Simulation summary

Crystal & Space group & System & Method & Result \\
\hline
ZnLi2Ge2O6 & P2, No. 3 & - & r2SCAN & reciprocal of the direction-averaged inverse hole effective mass 3.790 m0 \\
chalcopyrite CGSe & - & neutral Se-site vacancy, 32-atom supercell & PBEsol & mean radial displacement of the defect's first coordination shell (positive outward) 0.064 Å; displacement d_max of the most displaced host atom 0.640 Å \\